DFT results

According to r2SCAN meta-GGA, Ca on C's site in C (Fd-3m) (charge -1, 1 unpaired electron) has a displacement of Ca from the lattice site of 0.32 Å.